Calculated properties

rev-vdW-DF2 predicts that HfZrTi2Se8 in P3m1 (+2% biaxial strain in the (0001) plane) has an electronic DOS in a window of about ±0.4 eV centered on the Fermi energy of 0.346 states/eV per atom, a total energy per atom referenced to zero strain of 6.606 meV atom⁻¹ and an average in-plane stress (σxx + σyy)/2 (tensile > 0) of 2.323 GPa.

LDA gives C14 Fe₂Sc in P6₃/mmc, #194 (moments aligned ferromagnetically) an electronic DOS in a window of about ±0.4 eV centered on the Fermi energy of 1.013 states/eV per atom, a spin polarization around the Fermi energy of 0.84 % and a largest atomic spin magnetic moment of 1.356 Bohr magnetons.

LDA predicts that TiTaAl2 in C2/m (+1.5% uniaxial strain along [010]) has an electronic DOS in a window of about ±0.4 eV centered on the Fermi energy of 0.620 states/eV per atom.

r2SCAN+D4 gives Cu₇MgS₆Se₂ in P3m1, #156 an electronic DOS in a window of about ±0.4 eV centered on the Fermi energy of 0.724 states/eV per atom.

optB88-vdW predicts that AlB₇P₈ in Imm2, #44 (under 0.5 GPa) has an electronic DOS in a window of about ±0.4 eV centered on the Fermi energy of 0.045 states/eV per atom.

r2SCAN predicts that TiTa5Ru6 in P2/m (-2% biaxial strain in the (010) plane) has an electronic DOS in a window of about ±0.4 eV centered on the Fermi energy of 0.555 states/eV per atom, a total energy per atom referenced to zero strain of 17.21 meV atom⁻¹ and an average in-plane stress (σxx + σyy)/2 (tensile > 0) of -9.040 GPa.

r2SCAN predicts that Hg₃Pb₃S₂Se₄ in P4mm, #99 (constrained to the Pb₃Cd₃S₂Se₄ lattice) (remark: doubtful) has an electronic DOS in a window of about ±0.4 eV centered on the Fermi energy of 0.185 states/eV per atom.

r2SCAN predicts that ordered Ta₀.₂₅Nb₀.₇₅WMo in Cm, #8 (remark: doubtful: the k-mesh, or the interpolation on it, may be too coarse) has an electronic DOS in a window of about ±0.4 eV centered on the Fermi energy of 0.532 states/eV per atom.

PBE gives C14 Os₂Sc an electronic DOS in a window of about ±0.4 eV centered on the Fermi energy of 0.924 states/eV per atom.

PBEsol predicts that the zirconium molybdenum chromium nitride Zr₂Mo₅CrN₈ in P2/m, #10 (under 6 GPa) has an electronic DOS in a window of about ±0.4 eV centered on the Fermi energy of 0.440 states/eV per atom.

WC gives the magnesium titanium silicide MgTi₁₁Si₈ in P4/m, #83 (-0.8% biaxial strain parallel to (001)) an electronic DOS in a window of about ±0.4 eV centered on the Fermi energy of 0.750 states/eV per atom.

PBE predicts that In10GaSn in C2 has an electronic DOS in a window of about ±0.4 eV centered on the Fermi energy of 0.469 states/eV per atom.

r2SCAN predicts that the ruthenium cobalt nickel silicide RuCoNi₂Si₈ in R3m, #160 has an electronic DOS in a window of about ±0.4 eV centered on the Fermi energy of 0.246 states/eV per atom.

PBE predicts that PdNi₂ intermetallic in I4/mmm, #139 (AFM, alternating (100) planes) (remark: doubtful) has an electronic DOS in a window of about ±0.4 eV centered on the Fermi energy of 2.044 states/eV per atom.

AM05 gives ThCoGa₄ intermetallic in Cmcm, #63 an electronic DOS in a window of about ±0.4 eV centered on the Fermi energy of 0.427 states/eV per atom.

PBE predicts that B2 MnAu in Pm-3m (-3% biaxial strain in the (111) plane) has an electronic DOS in a window of about ±0.4 eV centered on the Fermi energy of 0.586 states/eV per atom, a largest atomic spin magnetic moment of 3.722 Bohr magnetons, a total energy per atom referenced to zero strain of 25.00 meV atom⁻¹ and an average in-plane stress (σxx + σyy)/2 (tensile > 0) of -8.323 GPa. In the lab, unstrained MnAu (body-centred tetragonal, c/a < 1, P4/mmm) shows an ordered moment of 4.2 μB (for Mn).

WC predicts that the vanadium niobium carbide VNbC₂ in R3̄m, #166 has an electronic DOS in a window of about ±0.4 eV centered on the Fermi energy of 0.453 states/eV per atom.

WC predicts that Ni4B3 in C2/c has an electronic DOS in a window of about ±0.4 eV centered on the Fermi energy of 0.445 states/eV per atom.

rSCAN predicts that Pd2Au7Sn3 in P3m1 has an electronic DOS in a window of about ±0.4 eV centered on the Fermi energy of 0.290 states/eV per atom.

PBEsol gives Ta₃C₂Si in P6₃/mmc, #194 an electronic DOS in a window of about ±0.4 eV centered on the Fermi energy of 0.439 states/eV per atom, a Voigt–Reuss–Hill shear modulus of 116.8 GPa, a VRH-averaged elastic modulus E of 305.3 GPa, a second-order elastic constant C11 of 378.4 GPa, a second-order elastic constant C12 of 206.1 GPa and a second-order elastic constant C13 of 212.5 GPa.

PBEsol gives a two-dimensional crystal of nickel oxide (constrained to the SnO lattice) an electronic DOS in a window of about ±0.4 eV centered on the Fermi energy of 1.152 states/eV per atom, a spin polarization around the Fermi energy of -29.97 %, a highest phonon frequency at q = 0 for the cell used in the calculation of 560.9 cm⁻¹ and a largest atomic spin magnetic moment of 0.565 Bohr magnetons.

PBE gives ordered IrNiGe₀.₇₅Si₁.₂₅ in Pm, #6 ([100], [001] shear strain component = +5.4%) an electronic DOS in a window of about ±0.4 eV centered on the Fermi energy of 0.343 states/eV per atom.

r2SCAN gives the chromium zirconium molybdenum nitride Cr₄ZrMo₃N₈ in Cm, #8 (uniaxial [010] strain of -3.6%) an electronic DOS in a window of about ±0.4 eV centered on the Fermi energy of 0.512 states/eV per atom.

r2SCAN predicts that NbW3Se6Te2 in Pm (remark: doubtful) has an electronic DOS in a window of about ±0.4 eV centered on the Fermi energy of 0.257 states/eV per atom.

optB88-vdW gives hexagonal copper(II) selenide (uniaxial [0001] strain of +0.8%) an electronic DOS in a window of about ±0.4 eV centered on the Fermi energy of 0.329 states/eV per atom.

PBEsol predicts that AgLiB₂C₂ in Imm2, #44 (remark: doubtful) has an electronic DOS in a window of about ±0.4 eV centered on the Fermi energy of 0.069 states/eV per atom.

r2SCAN predicts that NbTaCN in P31m, #157 has an electronic DOS in a window of about ±0.4 eV centered on the Fermi energy of 0.491 states/eV per atom.

PW91 predicts that the titanium molybdenum nitride TiMoN in C2/c, #15 has an electronic DOS in a window of about ±0.4 eV centered on the Fermi energy of 0.583 states/eV per atom.

LDA predicts that Ge2InSbTe5 in P-3m1 has an electronic DOS in a window of about ±0.4 eV centered on the Fermi energy of 0.239 states/eV per atom.

r2SCAN gives the niobium tungsten molybdenum sulfide NbWMo₂S₈ in Imm2, #44 (-1.5% biaxial strain parallel to (010)) (remark: doubtful) an electronic DOS in a window of about ±0.4 eV centered on the Fermi energy of 0.225 states/eV per atom.

LDA+U predicts that Cr4OTe3Cl4 in Pmm2 has an electronic DOS in a window of about ±0.4 eV centered on the Fermi energy of 0.286 states/eV per atom, a spin polarization around the Fermi energy of 63.08 % and a largest atomic spin magnetic moment of 3.532 Bohr magnetons.

PBEsol predicts that La2CoNi7Zn2 in P-6m2 (+2% biaxial strain in the (0001) plane) has an electronic DOS in a window of about ±0.4 eV centered on the Fermi energy of 0.908 states/eV per atom, a spin polarization around the Fermi energy of -30.25 %, a largest atomic spin magnetic moment of 1.128 Bohr magnetons, a total energy per atom referenced to zero strain of 7.753 meV atom⁻¹ and an average in-plane stress (σxx + σyy)/2 (tensile > 0) of 4.249 GPa.